{"compound": "clean Co(0001)", "system": "surface Co atom (bonded to 9 Co, and to 2 O of the adsorbate; 0.3 Å above the adsorbate-free surface's top heavy atom) beside the adsorbed product of the step O2 → O* + O* (O2 dissociates at its O-O bond), adsorbate coverage of 1.19 per nm²", "method": "r2SCAN ΔSCF on r2SCAN+rVV10 geometries", "remark": "the product may have lower forms; about the mean of a spin-split line", "Co 2p3/2 CLS relative to the substrate component [eV]": 0.06, "initial-state contribution to the substrate-referenced cobalt 2p3/2 binding-energy shift [eV]": 0.04, "Co 2p3/2 core-level shift from the substrate line (final-state part only) [eV]": 0.02}